Calculated properties

We ran rev-vdW-DF2 on MoOBr adsorbed on Si-terminated tetragonal MoSi2(112) precovered with 12.1 O per nm² (1.24 nm² cell) (remark: this method missed its lab check on clean surfaces; the surface itself rearranges; the layer rearranges into a higher form than its reference, and a lower one may exist; the layer has a lower arrangement that the search missed; may include a further rebuilding of the surface) and found that its adsorption energy (negative if bound) is -4.01 eV and its change in adsorption energy from the clean surface (positive if weaker) is 1.77 eV. When TiCp(NMe2)3 adsorbed on α-cristobalite SiO2(101) with 4.9 single silanols per nm² (associative (non-dissociative) adsorption at 0.61 nm⁻²) is calculated with RPBE-D3//r²SCAN+rVV10 (remark: the same calculation in r2SCAN+rVV10 missed its lab check), the adsorption energy (negative if bound) is -0.91 eV. When SiMe3Cl adsorbed on Si(100)-(2×1), with one OH and one H on each dimer, and every OH on the same side of the row (associative (non-dissociative) adsorption at 0.85 nm⁻²) is calculated with ωB97M-V//r²SCAN+rVV10 (remark: not checked against measurements), the adsorption energy (negative if bound) is -0.49 eV. When Al(N(CH3)2)(CH3)2 adsorbed on Mo(111) is calculated with r²SCAN+rVV10//rev-vdW-DF2 (remark: the same calculation in rev-vdW-DF2 missed its lab check), the adsorption energy (negative if bound) is -4.09 eV and the formation energy (against Al(s), CH4(g), NH3(g) and H2(g)) is -0.88 eV. We ran rev-vdW-DF2 on chd adsorbed on Ru(0001) precovered with 2.9 tmm per nm² (1.02 nm² cell, chd: 1,3-cyclohexadiene, tmm: trimethylenemethane) (remark: this method missed its lab check on clean surfaces) and found that its adsorption energy (negative if bound) is -0.40 eV. When N2 adsorbed on amorphous Si3N4 with 4.3 NH2 and 4.3 NH per nm² (coverage 0.86 per nm², intact) is calculated with RPBE-D3//r²SCAN+rVV10 (remark: not checked against measurements; one small patch, and a learned potential made the glass; the surface is metastable, as it has a lower form), the adsorption energy (negative if bound) is -0.19 eV. We ran RPA@PBEsol//r²SCAN+rVV10 on HCl on Cl-terminated Si₀.₅Ge₀.₅(100)-(2×1), with one Cl per dimer atom (associative (non-dissociative) adsorption at 0.82 nm⁻²) (remark: not checked against measurements; one random arrangement of the alloy) and found that its adsorption energy (negative if bound) is -0.12 eV. When RuO₄ on Ru/Si-terminated RuSi(110) (CsCl prototype) is calculated with optB88-vdW//rev-vdW-DF2 (remark: the same calculation in rev-vdW-DF2 missed its lab check), the adsorption energy (negative if bound) is -5.25 eV and the formation energy (against Ru(s), H2O(g) and H2(g)) is 0.84 eV. We ran RPBE-D3//r²SCAN+rVV10 on H₂ on fluorinated alpha-Al₂O₃(0001) with 15.3 bridge-bonded F per nm² (associative (non-dissociative) adsorption at 0.73 nm⁻²) (remark: not checked against measurements) and found that its adsorption energy (negative if bound) is -0.06 eV. When N2H4 adsorbed on bare RuAl(110) (coverage 1.00 per nm², intact) is calculated with rev-vdW-DF2 (remark: the same calculation in r2SCAN+rVV10 missed its lab check), the adsorption energy (negative if bound) is -1.48 eV. When Al(CH3)Cl2 adsorbed on Al-terminated Al3Ta(110) is calculated with optB88-vdW//rev-vdW-DF2 (remark: the same calculation in rev-vdW-DF2 missed its lab check), the adsorption energy (negative if bound) is -2.00 eV and the formation energy (against Al(s), CH4(g), HCl(g) and H2(g)) is -3.78 eV. When H₂ on hydroxyl-covered β-Ga₂O₃(010), terminal OH density 5.8 nm⁻², bridging OH density 5.8 nm⁻² (associative (non-dissociative) adsorption at 0.73 nm⁻²) is calculated with r²SCAN+rVV10 (remark: not checked against measurements), the adsorption energy (negative if bound) is -0.12 eV. We ran HSE06-D3//r²SCAN+rVV10 on CO₂ on a fluorinated monoclinic HfO₂(001) slab with 7.6 F in bridging sites per nm² (associative (non-dissociative) adsorption at 0.95 nm⁻²) (remark: not checked against measurements; one of several forms of this termination; the surface is metastable, as it has a lower form) and found that its adsorption energy (negative if bound) is -0.52 eV. When O₂(ads) on O-precovered Rh(111) with an O areal density of 6.0 × 10^14 cm⁻² (cell cross-section 1.01 nm^2) is calculated with rev-vdW-DF2 (remark: this method missed its lab check on clean surfaces), the adsorption energy (negative if bound) is -1.35 eV. When CH₃CHNCH₃ on Al-terminated θ-CuAl₂(001) is calculated with RPBE//rev-vdW-DF2 (remark: the same calculation in rev-vdW-DF2 missed its lab check), the adsorption energy (negative if bound) is -1.15 eV and the formation energy (against CH4(g), NH3(g) and H2(g)) is 2.65 eV. We ran r²SCAN+rVV10 on TaF₅ on unpassivated, bare W(110) (associative (non-dissociative) adsorption at 0.88 nm⁻²) (remark: this method missed its lab check; counts from the monomer, though the vapour can be largely dimers; at best metastable, as a reacted form is lower in r2SCAN+rVV10) and found that its adsorption energy (negative if bound) is -2.23 eV. We ran rev-vdW-DF2 on AlH(CH₃)₂ adsorbed on the Al/Ir termination of IrAl(110) (remark: this method missed its lab check; a bond is so stretched that an adsorbate may be little more than its pieces) and found that its adsorption energy (negative if bound) is -2.85 eV and its formation energy (against Al(s), CH4(g) and H2(g)) is -1.06 eV. We ran rev-vdW-DF2//r²SCAN+rVV10 on ZnMe2 adsorbed on amorphous InGaZnO4 with 6.9 OH per nm² (associative (non-dissociative) adsorption at 0.86 nm⁻²) (remark: not checked against measurements; one small patch, and a learned potential made the glass; the surface is metastable, as it has a lower form) and found that its adsorption energy (negative if bound) is -0.70 eV. When O₃/GaN(101̄0), clean surface (associative (non-dissociative) adsorption at 1.01 nm⁻²) is calculated with ωB97M-V//r²SCAN+rVV10 (remark: not checked against measurements; at best metastable, as a reacted form is lower in r2SCAN+rVV10), the adsorption energy (negative if bound) is -2.93 eV. When CO on fluorinated r-TiO₂(110) with terminal and bridging F densities of 5.2 and 5.2 nm⁻² (associative (non-dissociative) adsorption at 0.87 nm⁻²) is calculated with ωB97M-V//r²SCAN+rVV10 (remark: not checked against measurements; depends on the slab's thickness; the surface is metastable, as it has a lower form), the adsorption energy (negative if bound) is -0.15 eV. We ran optB88-vdW//rev-vdW-DF2 on single-atom Cl adsorbate on the mixed Ni+Si termination of NiSi(111) (remark: the same calculation in rev-vdW-DF2 missed its lab check) and found that its adsorption energy (negative if bound) is -3.82 eV and its formation energy (against HCl(g) and H2(g)) is -1.62 eV. When dicobalt hexacarbonyl tert-butylacetylene adsorbed on fluorinated monoclinic ZrO2(-111), with 18.0 F per nm² (associative (non-dissociative) adsorption at 0.75 nm⁻²) is calculated with HSE06-D3//r²SCAN+rVV10 (remark: not checked against measurements; the surface is metastable, as it has a lower form), the adsorption energy (negative if bound) is -1.00 eV. We ran r²SCAN+rVV10 on CH₃ on the bare CoSi₂(111) surface, terminated by a complete Si-Co-Si trilayer (associative (non-dissociative) adsorption at 0.91 nm⁻²) (remark: not checked against measurements) and found that its adsorption energy (negative if bound) is -2.39 eV. We ran optB88-vdW//rev-vdW-DF2 on adsorbed SiCl₃OC(CH₃)(CHC(CH₃)(O)) on CoSi(100) with Co/Si termination (remark: the same calculation in rev-vdW-DF2 missed its lab check; a lower, chelated state may have been missed) and found that its adsorption energy (negative if bound) is -2.23 eV and its formation energy (against CH4(g), H2O(g), SiH4(g), HCl(g) and H2(g)) is 0.05 eV.